Simulation summary

compound; symmetry; theory; remark; m_h* (harmonic average over directions) [m_e]
Y4Ti3SnO14; R-3m, #166; DFT (PBE); doubtful; 1.562
Sc3In2GaN6; P2/m, #10; DFT (PBEsol); doubtful; 0.558
HfZrTi2O8; I-4, #82; r2SCAN meta-GGA; -; 1.755
NaLiTaNbO6; R3; DFT (PBE); doubtful; 2.945